Calculated properties

According to r²SCAN + SOC, BaO₄Rb₂Sn (I4̄, No. 82) has a valence spin splitting of 37 meV and a conduction spin splitting of 0.00 meV.

At the r²SCAN + SOC level, MgIn2S4 (I-42m) shows a valence spin splitting of 0.00 meV and a conduction spin splitting of 0.00 meV.

According to r²SCAN + SOC, SrAc2HfO6 (R3) has a valence spin splitting of 70 meV, a conduction spin splitting of 5 meV and a conduction spin splitting coefficient α of 0.23 eV Å.

At the r²SCAN + SOC level, Br₆IK (P1, No. 1) shows a valence spin splitting of 0.00 meV, a valence spin splitting coefficient α of 0.05 eV Å, a conduction spin splitting of 8 meV and a conduction spin splitting coefficient α of 0.17 eV Å.

According to r²SCAN + SOC, C₂₆H₃₀O₁₉ (C2, No. 5) has a valence spin splitting of 0.00 meV and a conduction spin splitting of 0.00 meV.

According to r²SCAN + SOC, C11H11N5O7 (P-1) has a valence spin splitting of 0.00 meV, a valence spin splitting coefficient α of 0.00 eV Å, a conduction spin splitting of 0.00 meV and a conduction spin splitting coefficient α of 0.00 eV Å.

According to r²SCAN + SOC, AlScTe₃ (Ama2, No. 40) has a valence spin splitting of 4 meV, a valence spin splitting coefficient α of 0.12 eV Å, a conduction spin splitting of 0.00 meV and a conduction spin splitting coefficient α of 0.11 eV Å.

According to r²SCAN + SOC, Br₂ClK (Cm, No. 8) has a valence spin splitting of 1 meV and a conduction spin splitting of 7 meV.